Computed values

| formula | symmetry | case | method | remark | energy of substitution [eV] |
|---|---|---|---|---|---|
| HfZrIr4Zn2 | P4/mmm | scandium substitutional on zirconium (Sc_Zr), 1-in-4 replacement | HSE06 | - | 0.02 |
| alpha-PbO2 | Pbcn | In substituting for Pb, 1 in 8 | HSE06 | doubtful: it includes the strain energy of another functional's geometry | -0.18 |
| Cu2CdGeTe4 | I-42m | Si substituting for Te, 1 in 16 | HSE06 | doubtful: it includes the strain energy of another functional's geometry | 2.74 |
| NiAs-type AlP | P63/mmc | As substituting for Al, 1 in 18 | mBEEF | doubtful: it includes the strain energy of another functional's geometry | 1.87 |
| beta-molybdenum digermanide | I4/mmm | nickel substitutional on germanium (Ni_Ge), 1-in-18 replacement | PET-OMat-S (machine-learned potential) | - | 1.08 |
| La2Rh3ZnP4 | P-4m2 | indium substitutional on zinc (In_Zn), 1-in-4 replacement | PBEsol | doubtful | 0.74 |
| TiPt3S3Se5 | Cm | Te substituting for Se (site 5 of 5), 1 in 10 | PET-OMAD-S+D3(BJ) (machine-learned potential) | doubtful: it relaxed to a cell whose proportions differ from the given one's by over 8% | 0.31 |
| Ga4Se3S | Pmc21 | arsenic substitutional on selenium (As_Se) (site 3 of 3), 1-in-12 replacement | rVV10 | - | 1.42 |
| Ga6Al2NP7 | R3m | Te substituting for P (site 3 of 7), 1 in 21 | OFR2 | doubtful: it includes the strain energy of another functional's geometry | 1.17 |
| bowieite (rhodium sesquisulfide) | - | oxygen substitutional on sulfur (O_S) (site 1 of 2), 1-in-24 replacement | SevenNet-0+D3(BJ) (machine-learned potential) | - | 1.06 |
| MgCdZn4O6 | P3 | gallium substitutional on zinc (Ga_Zn) (site 1 of 2), 1-in-12 replacement | HSE06 | doubtful: it includes the strain energy of another functional's geometry | -0.15 |
| La3TiPd12 | P4/mmm | hafnium substitutional on lanthanum (Hf_La) (site 1 of 2), 1-in-6 replacement | PBEsol | - | -0.48 |
| MgCd4S3Se2 | Cm | Pb substituting for Cd (site 4 of 4), 1 in 16 | r2SCAN+rVV10 | - | 0.98 |
| LaPd2Al4Si | P4/nmm | gallium substitutional on silicon (Ga_Si), 1-in-4 replacement | r²SCAN | - | 0.29 |
| LaScGa6 | P4/mmm | aluminum substitutional on gallium (Al_Ga) (next to 8 Ga, 2 La and 2 Sc), 1-in-24 replacement | PBEsol | - | 0.19 |
| Cu9GaAl2 | P4/mmm | Si substituting for Al, 1 in 8 | PBEsol | - | 0.41 |
| AlB2-type magnesium diboride | P6/mmm | yttrium substitutional on magnesium (Y_Mg), 1-in-8 replacement | r2SCAN+SOC | - | -1.26 |
| magnesium sesquicarbide | C2/m | tin substitutional on magnesium (Sn_Mg), 1-in-24 replacement | PBEsol | doubtful: the cell isn't fully relaxed | 2.94 |
| SiC | P3m1 | W substituting for Si (site 1 of 5), 1 in 20 | HSE06 | doubtful: it includes the strain energy of another functional's geometry | 4.89 |
| 2H-silver aluminum oxide | - | thallium substitutional on aluminum (Tl_Al), 1-in-8 replacement | OFR2 | doubtful: it includes the strain energy of another functional's geometry | 7.88 |
| Ta3W4Cr | P4/mmm | manganese substitutional on chromium (Mn_Cr), 1-in-4 replacement | r²SCAN | - | 0.24 |
| LiH2SeI | Pmma | antimony substitutional on selenium (Sb_Se), 1-in-8 replacement | r²SCAN | - | 1.93 |
| Ti3SiO8 | Cm | vanadium substitutional on titanium (5-fold site), 1-in-9 replacement | HSE06 | - | 1.66 |
| TiNiP | Pnma | platinum substitutional on nickel (Pt_Ni), 1-in-8 replacement | r²SCAN | - | 0.51 |
| Ir2CoPt | P4mm | Rh substituting for Co, 1 in 8 | SevenNet-l3i5 (machine-learned potential) | - | 0.10 |
| Zr3Ti3Ge2Si | P31m | bismuth substitutional on germanium (Bi_Ge), 1-in-12 replacement | PBEsol | - | 1.26 |
| ordered inverse spinel zinc orthotitanate | - | arsenic substitutional on zinc (As_Zn) (6-fold site), 1-in-8 replacement | r2SCAN+D3(BJ)-ATM | - | 3.33 |
| Al3NP2 | Imm2 | lead substitutional on aluminum (Pb_Al) (next to 2 N), 1-in-27 replacement | PET-OMAD-S (machine-learned potential) | - | 2.45 |
| Cu4InSb | F-43m | lead substitutional on antimony (Pb_Sb), 1-in-4 replacement | SG4 | - | 0.21 |
| BaAu2GeTe4 | I222 | Al substituting for Ge, 1 in 4 | HSE06 | doubtful: it includes the strain energy of another functional's geometry | -0.73 |
| In7Te10 | R32 | magnesium substitutional on indium (Mg_In) (site 1 of 3), 1-in-14 replacement | PBEsol | - | -0.03 |
| Ta5V5Ge6 | Amm2 | tin substitutional on germanium (Sn_Ge) (site 2 of 4), 1-in-12 replacement | r²SCAN | - | 1.65 |